DFT results

low-density amorphous InGaZnO4 (5.24 g/cm³), random O atom, defect-free by r²SCAN with half a core hole (remark: such values missed their lab check; a learned potential made the glass) => mean O K-edge absorption centroid energy of the 4 O atoms bonded to 1 Ga and 2 Zn (window 528–548 eV, broadening 1 eV, energy scale calibrated to the measured peak of ZnO) 539.04 eV, mean O K-edge absorption centroid energy of the 3 O atoms bonded to 2 In and 1 Ga (window 528–548 eV, broadening 1 eV, energy scale calibrated to the measured peak of ZnO) 538.71 eV, mean O K-edge absorption centroid energy of the 7 O atoms bonded to 2 In and 2 Zn (window 528–548 eV, broadening 1 eV, energy scale calibrated to the measured peak of ZnO) 538.69 eV, mean O K-edge absorption centroid energy of the 6 O atoms bonded to 1 In and 2 Ga (window 528–548 eV, broadening 1 eV, energy scale calibrated to the measured peak of ZnO) 538.93 eV, E_centroid (O K-edge XAS, 528–548 eV, 1 eV broadening, calibrated to expt. ZnO peak, avg. of the 13 sites bonded to 1 In + 1 Ga + 1 Zn) 538.80 eV, E_centroid (O K-edge XAS, 528–548 eV, 1 eV broadening, calibrated to expt. ZnO peak, avg. of the 3 sites bonded to 1 In + 1 Ga + 2 Zn) 538.91 eV